β-gallium oxide in C2/m, defect pair of lithium at the gallium position and silicon at the gallium position, charge 0, at a 4-fold site of Ga, C1 symmetry by RPBE at r²SCAN's lattice -> average distance between the defect Si atom and 2 neighboring O atoms 1.638 Å
A-type lanthanum oxide, defect pair of silicon at the lanthanum position and strontium at the lanthanum position, charge -2, C1 symmetry by HSE06 at r²SCAN's lattice (remark: the structure may be metastable in r2SCAN) -> average distance between the defect Si atom and 2 neighboring O atoms 1.713 Å